Calculated properties

| Formula | Space group | System | Method | Remark | Defect formation energy [eV] |
|---|---|---|---|---|---|
| Y5Sc3As8 | R-3m | neutral Y-on-Sc antisite, 32-atom cell, from the pure elements | DFT-PBEsol | - | -0.34 |
| As1 P1 Ru1 | P2/m, monoclinic | neutral antisite arsenic on the ruthenium sublattice (next to 2 As and 4 P), 24-atom simulation cell, with respect to the elemental phases | MACE-MPA-0+D3(BJ) (machine-learned potential) | - | 2.82 |
| SrTeO4 | C2/c | neutral O vacancy (next to 1 Te), 24-atom cell, from the pure elements | hybrid DFT (HSE06) | - | 1.56 |
| Ca2 Pd3 Sn2 | R3m, rhombohedral | neutral vacancy on the calcium sublattice (13-fold site), 28-atom simulation cell, with respect to the elemental phases | hybrid DFT (HSE06) | doubtful: it includes the strain energy of another functional's geometry | 1.38 |